According to r²SCAN, La6RuRhIr2 in R3 has an ε_2^inter(3 eV) of 16 and an ε_2^inter(5 eV) of 7.3.
At the r2SCAN+rVV10 level, BaRh₂Bi₂ in Fddd shows an ε_2^inter(3 eV) of 8.7 and an ε_2^inter(5 eV) of 8.3.
At the r²SCAN level, CaIrZnGa in C2/m shows an ε_2^inter(0.5 eV) of 53, an ε_2^inter(0.75 eV) of 39, an ε_2^inter(1 eV) of 31, an ε_2^inter(1.25 eV) of 28, an ε_2^inter(1.5 eV) of 22 and an ε_2^inter(2 eV) of 15.
At the r²SCAN level, Au8GaAl2 in C2/m shows an ε_2^inter(0.5 eV) of 77, an ε_2^inter(0.75 eV) of 51, an ε_2^inter(1 eV) of 49, an ε_2^inter(1.25 eV) of 45, an ε_2^inter(1.5 eV) of 30 and an ε_2^inter(2 eV) of 22.
At the r²SCAN level, CaAuGe in Imm2 shows an ε_2^inter(0.5 eV) of 8.8, an ε_2^inter(0.75 eV) of 13, an ε_2^inter(1 eV) of 22, an ε_2^inter(1.25 eV) of 17, an ε_2^inter(1.5 eV) of 10 and an ε_2^inter(2 eV) of 16.
According to r²SCAN, Y₆C₂Se₂S in C2/m has an ε_2^inter(0.5 eV) of 20, an ε_2^inter(0.75 eV) of 18, an ε_2^inter(1 eV) of 10, an ε_2^inter(1.25 eV) of 6.8, an ε_2^inter(1.5 eV) of 6.2 and an ε_2^inter(2 eV) of 6.0.
According to r²SCAN, Pd3Ag in Pm-3m has an ε_2^inter(0.5 eV) of 53, an ε_2^inter(0.75 eV) of 30, an ε_2^inter(1 eV) of 29, an ε_2^inter(1.25 eV) of 25, an ε_2^inter(1.5 eV) of 20 and an ε_2^inter(2 eV) of 16.
At the r²SCAN level, BaNi₂Ga₂ in Fddd shows an ε_2^inter(0.5 eV) of 83, an ε_2^inter(0.75 eV) of 47, an ε_2^inter(1 eV) of 24, an ε_2^inter(1.25 eV) of 21, an ε_2^inter(1.5 eV) of 18 and an ε_2^inter(2 eV) of 8.7.
According to r²SCAN, NiAs-type cobalt arsenide has an ε_2^inter(3 eV) of 7.7 and an ε_2^inter(5 eV) of 16.
According to r²SCAN, Y₃ScPd₂ in Immm has an ε_2^inter(0.5 eV) of 49, an ε_2^inter(0.75 eV) of 34, an ε_2^inter(1 eV) of 24, an ε_2^inter(1.25 eV) of 27, an ε_2^inter(1.5 eV) of 24 and an ε_2^inter(2 eV) of 13.
According to r²SCAN, Ir₂VGa in I4/mmm has an ε_2^inter(0.5 eV) of 52, an ε_2^inter(0.75 eV) of 33, an ε_2^inter(1 eV) of 21, an ε_2^inter(1.25 eV) of 19, an ε_2^inter(1.5 eV) of 21 and an ε_2^inter(2 eV) of 29.
At the r²SCAN level, Y₂HfRh₅B₂ in P4/mbm shows an ε_2^inter(3 eV) of 13 and an ε_2^inter(5 eV) of 12.